DFT results

- S substitutionals on Ti sites at the (101) TB in C54 TiSi2, 2.49 solute atoms per nm², with a the shortest axis and c the longest: DFT (r2SCAN) (remark: the solute changed the boundary's structure) shortest S–Si interatomic distance 2.23 Å, shortest S–Ti interatomic distance 2.57 Å, Bader partial charge on the S solute -1.37 e, Δδ_n (normal expansion, relative to clean GB) 0.13 Å
- S substituting for Co at the Σ9 (221)[1-10] symmetric tilt grain boundary in fluorite CoSi2, solute coverage 0.79 atoms/nm²: DFT (r2SCAN) (remark: the solute's site lies off the boundary plane) shortest S–Si interatomic distance 2.19 Å, shortest S–Co interatomic distance 2.35 Å, Bader partial charge on the S solute -1.39 e, Δδ_n (normal expansion, relative to clean GB) 0.04 Å